| formula | system | functional | smallest-magnitude principal value of the ¹⁷O hyperfine tensor [MHz] | principal component of A(¹⁷O) with the second-largest magnitude [MHz] | largest-magnitude principal value of the ¹⁷O hyperfine tensor [MHz] | core spin-polarisation contribution to A_iso(¹⁷O) [MHz] |
|---|---|---|---|---|---|---|
| alpha-quartz SiO2 | carbon–carbon complex (C_{Si}–C_{Si}), charge +1, spin 1/2, about C1 symmetry, nucleus: O with 2 Si at 1.61 Å, 2.61 Å from the atom with the most spin | HSE06 | 5.27 | 5.41 | -15.2 | 5.39 |